formula  space group  system  theory  remark  ΔE$_{sub}$ [eV]
hexagonal Al1 Ga1 Mg4 Pd2  P$\bar{6}$m2  gold dopant on a palladium site (next to 3 Al and 8 Mg), 1 in 8  AM05  doubtful: it includes the strain energy of another functional's geometry  0.31
cubic Ag3 As1 Se4  P$\bar{4}$3m  germanium dopant on an arsenic site, 1 in 4  DFT-LDA  doubtful: it includes the strain energy of another functional's geometry  -0.92
monoclinic Cs3 H1 O8 Se2  C2/m  rubidium dopant on a cesium site (9-fold site), 1 in 6  PET-OMAD-S+D3(BJ) (machine-learned potential)  -  0.18
orthorhombic La4 Ni3 Sb8  Fmm2  cadmium dopant on an antimony site (site 3 of 3), 1 in 16  r²SCAN+SOC  doubtful: it includes the strain energy of another functional's geometry  1.71
SrRh6GeAs3  P-6m2  P substituting for As, 1 in 9  GGA-PBEsol  -  -0.48
monoclinic Pb4 S3 Se2 Sn1  Cm  phosphorus dopant on a selenium site (next to 6 Pb), 1 in 6  GGA-PBEsol  -  1.56
monoclinic Ga3 N2 Y7  P2/m  aluminum dopant on a gallium site (16-fold site), 1 in 6  r²SCAN+D3(BJ)-ATM+SOC  doubtful: it includes the strain energy of another functional's geometry  0.38
Zr3TaSi2  Fmm2  W substituting for Ta, 1 in 6  GGA-PBEsol  -  0.70
wurtzite ZnTe  -  gold dopant on a zinc site, 1 in 18  r²SCAN+SOC  doubtful: it includes the strain energy of another functional's geometry  1.51
α-Ti$_{2}$O$_{3}$  -  yttrium dopant on a titanium site, 1 in 16  GGA-PBEsol  -  -0.50
monoclinic Cd4 Mg4 Se5 Te3  Pm  sodium dopant on a magnesium site (site 2 of 4), 1 in 8  r²SCAN  -  1.63
orthorhombic Au1 Cu1 Zn2  Pmmn  manganese dopant on a copper site, 1 in 8  r²SCAN+rVV10  doubtful: it includes the strain energy of another functional's geometry  -0.09